Cl substituting for Se (site 4 of 4) in MgZnSSe [Pm] (1 in 8) was studied in r2SCAN meta-GGA, where its M_tot per cell equals 0.927 Bohr magnetons and its max. atomic spin moment ms equals 0.182 Bohr magnetons. Hg substituting for In in Sc2InGaN4 [R3m] (1 in 4) was studied in BEEF-vdW, where its M_tot per cell equals 0.951 Bohr magnetons and its max. atomic spin moment ms equals 0.120 Bohr magnetons. Within DFT (PBEsol), a Hf_Zn center (site 2 of 8) in zinc sulphide (ZnS) [P3m1] (1 in 24) (remark: doubtful: the moment doesn't fit the electron count, so bands are partly filled on this k-mesh) is found to have a M_tot per cell of 1.875 Bohr magnetons and a max. atomic spin moment ms of 0.646 Bohr magnetons. Within HSE06 hybrid DFT, a Cd_Tl center (9-fold site) in GdTl9Te6 [I4/m] (1 in 18) (remark: doubtful) is found to have a M_tot per cell of 14 Bohr magnetons and a max. atomic spin moment ms of 7.083 Bohr magnetons. Nb substituting for Ni in L12 MnNi3 [Pm-3m] (1 in 24) was studied in DFT (PBEsol) (remark: doubtful), where its M_tot per cell equals 34.78 Bohr magnetons. A Cd_Al center (site 1 of 2) in ScInAl2N4 [Pmm2] (1 in 8) was studied in DFT-LDA (remark: doubtful), where its M_tot per cell equals 0.246 Bohr magnetons and its max. atomic spin moment ms equals 0.033 Bohr magnetons. A Ge_Li center (site 2 of 2) in Föppl-structure lithium peroxide (1 in 16) was studied in TASK, where its M_tot per cell equals 3 Bohr magnetons and its max. atomic spin moment ms equals 0.341 Bohr magnetons. A neutral Fe vacancy in Sr2FeNiO6 [Fm-3m] (40-atom cell) was studied in r²SCAN+rVV10 (remark: doubtful), where its M_tot per cell equals 17.55 Bohr magnetons. A Gd_Y center in BaYF5 [P4/mmm] (1 in 4) was studied in DFT (PBEsol), where its M_tot per cell equals 7 Bohr magnetons and its max. atomic spin moment ms equals 6.793 Bohr magnetons. Within DFT (PBEsol), an In_Ti center in Hf2TiSiC4 [P3m1] (1 in 4) (remark: doubtful: the moment doesn't fit the electron count, so bands are partly filled on this k-mesh) is found to have a M_tot per cell of 0.816 Bohr magnetons and a max. atomic spin moment ms of 0.085 Bohr magnetons. Ge substituting for Te in ZnTe [F-43m] (1 in 16) was studied in r2SCAN meta-GGA (remark: doubtful: the moment doesn't fit the electron count, so bands are partly filled on this k-mesh), where its M_tot per cell equals 0.889 Bohr magnetons and its max. atomic spin moment ms equals 0.179 Bohr magnetons. A Cl_O center (site 4 of 6) in VO3 [C2/m] (1 in 24) was studied in rVV10, where its M_tot per cell equals 5 Bohr magnetons and its max. atomic spin moment ms equals 0.638 Bohr magnetons.